Calculated properties

## Cu16PdIn8Al8S31 (P1)
r2SCANh results
calculated bandgap: 2.1 eV

## Hf3CO (R3m, rhombohedral)
r2SCAN results
calculated bandgap: 0.0 eV

## Na6O2IBr (Fm-3m, cubic)
HSE06 results
calculated bandgap: 3.5 eV

## PbTe23S11O80(SO4) (P1, triclinic)
r2SCAN+rVV10 results
calculated bandgap: 1.7 eV

## Ca3V12SbO32 (Cm, monoclinic)
HSE06 results
calculated bandgap: 1.7 eV

## Ba18Y11BiMo6O54 (P-1, triclinic)
HSE06 results
calculated bandgap: 1.2 eV

## K2Pd6B3 (P-3, trigonal)
r2SCAN results
calculated bandgap: 0.0 eV

## MgZnTeSe (R3m, rhombohedral)
DD-r2SCANH with spin-orbit coupling results
calculated bandgap: 2.3 eV